DFT results

L10 PtNi (8 GPa) was studied in AM05 (remark: without LO-TO splitting), where its highest zone-center phonon equals 265 cm-1. Within WC, ordered W0.5Mo0.5 in Cmmm, no. 65 (remark: without LO-TO splitting) is found to have a highest zone-center phonon of 254 cm-1. the yttrium scandium nitride YScN2 in C2/m, no. 12 (uniaxial [100] strain of -0.8%) was studied in DFT (PBEsol) (remark: without LO-TO splitting), where its highest zone-center phonon equals 610 cm-1. half-Heusler TaFeSb was studied in DFT-LDA (remark: without LO-TO splitting), where its highest zone-center phonon equals 283 cm-1. Within PET-OMat-S (machine-learned potential), the scandium gallium aluminum nitride Sc3Ga2AlN6 in Cm, no. 8 (remark: without LO-TO splitting) is found to have a highest zone-center phonon of 734 cm-1. ordered Cd0.5Zn0.5S0.5Se0.5 in Pmm2, no. 25 (uniaxial [001] strain of +1.6%) was studied in Stillinger-Weber (force field) (remark: without LO-TO splitting), where its highest zone-center phonon equals 429 cm-1. Within MACE-MPA-0 (machine-learned potential), Pb6S5Te in P3m1 (remark: without LO-TO splitting) is found to have a highest zone-center phonon of 244 cm-1. Within DFT-LDA, ordered Si0.375Ge0.625 in P-43m, no. 215 (ε_biax = +0.5% in the (001) plane) (remark: without LO-TO splitting) is found to have a highest zone-center phonon of 407 cm-1. HfGeO4 in R-3m, no. 166 was studied in MACE-MPA-0 (machine-learned potential) (remark: without LO-TO splitting), where its highest zone-center phonon equals 573 cm-1. A 2D form of lead selenide PbSe (uniaxial ΔL/L_0 = -0.5% along the in-plane direction orthogonal to a shortest lattice vector) was studied in DFT (PBEsol) (remark: without LO-TO splitting), where its highest zone-center phonon equals 170 cm-1. Within DFT (PBE), the barium tin niobium oxide Ba2SnNbO6 in P4/mmm, no. 123 (remark: without LO-TO splitting) is found to have a highest zone-center phonon of 604 cm-1. Ga2AlP2N in P3m1 was studied in DFT (PBE) (remark: without LO-TO splitting), where its highest zone-center phonon equals 546 cm-1. LiBiSe2 in P4mm was studied in DFT (r2SCAN) (remark: without LO-TO splitting), where its highest zone-center phonon equals 202 cm-1. Within MACE-MPA-0 (machine-learned potential), Fe3Co2Ni7 intermetallic in Pmmm, no. 47 (remark: without LO-TO splitting) is found to have a highest zone-center phonon of 262 cm-1. WSiC2 in P63mc, no. 186 was studied in DFT-LDA (remark: without LO-TO splitting), where its highest zone-center phonon equals 791 cm-1. Within PET-OMat-S (machine-learned potential), rock-salt HfN (remark: without LO-TO splitting) is found to have a highest zone-center phonon of 474 cm-1.